{"formula": "Co₃Si₇", "sg": "Im-3m", "case": "In replacing Si (4-fold site), site fraction 1/28", "xc": "hybrid DFT (HSE06)", "remark": "doubtful", "energy of substitution [eV]": 0.90}
{"formula": "Hf8CN4", "sg": "R-3m", "case": "S substituting for N (site 2 of 2), 1 in 8", "xc": "DFT (PBEsol)", "energy of substitution [eV]": 2.12}
{"formula": "2H beta-gallium monoselenide", "case": "Rh replacing Se, site fraction 1/16", "xc": "r²SCAN+D3(BJ)", "remark": "doubtful", "energy of substitution [eV]": 3.06}
{"formula": "La₃Cu₄Al₄", "sg": "I-42m", "case": "Ag replacing Cu, site fraction 1/12", "xc": "DFT (PBEsol)", "energy of substitution [eV]": -0.02}
{"formula": "Nb₂MoSe₂Te₄", "sg": "P3m1", "case": "S replacing Te (site 3 of 4), site fraction 1/16", "xc": "r²SCAN+SOC", "remark": "doubtful: it includes the strain energy of another functional's geometry", "energy of substitution [eV]": -1.34}
{"formula": "AlB2-type scandium diboride", "case": "Cl replacing B, site fraction 1/16", "xc": "DFT (PBEsol)", "energy of substitution [eV]": 2.68}
{"formula": "TaNbNi₂Al₄", "sg": "Cm", "case": "W replacing Ta, site fraction 1/4", "xc": "DFT (PBEsol)", "energy of substitution [eV]": 0.40}
{"formula": "VNiSi", "sg": "P3m1", "case": "As substituting for Si (next to 4 Ni), 1 in 12", "xc": "DFT (r2SCAN)", "energy of substitution [eV]": 0.59}
{"formula": "zinc blende mercury(II) selenide", "case": "Cr replacing Hg, site fraction 1/16", "xc": "DFT (r2SCAN)", "energy of substitution [eV]": -0.18}
{"formula": "gold", "sg": "C2/m", "case": "Cu on a lattice site (site 2 of 2), site fraction 1/27", "xc": "DFT (r2SCAN)", "energy of substitution [eV]": 0.00}
{"formula": "TiV5Sn2", "sg": "P-4m2", "case": "Al substituting for Sn, 1 in 8", "xc": "DFT (r2SCAN)", "energy of substitution [eV]": -0.14}
{"formula": "ZrCu4Al", "sg": "F-43m", "case": "Si substituting for Al, 1 in 4", "xc": "PET-OMAD-S (machine-learned potential)", "energy of substitution [eV]": 0.79}
{"formula": "ZrTiSn₂S₈", "sg": "P2/m", "case": "Cl replacing S (next to 2 Sn and 1 Ti), site fraction 1/16", "xc": "HSE06+D3(BJ)", "remark": "doubtful: it includes the strain energy of another functional's geometry", "energy of substitution [eV]": -0.68}
{"formula": "tetragonal perovskite strontium hafnium oxide", "case": "In replacing Sr, site fraction 1/8", "xc": "DFT (PBEsol)", "energy of substitution [eV]": 5.41}
{"formula": "TaPtCuZn", "sg": "F-43m", "case": "Fe substituting for Pt, 1 in 8", "xc": "DFT (r2SCAN)", "energy of substitution [eV]": 2.04}
{"formula": "NaAuTe", "sg": "P6₃/mmc", "case": "Pb replacing Au, site fraction 1/8", "xc": "DFT (r2SCAN)", "remark": "doubtful", "energy of substitution [eV]": 1.14}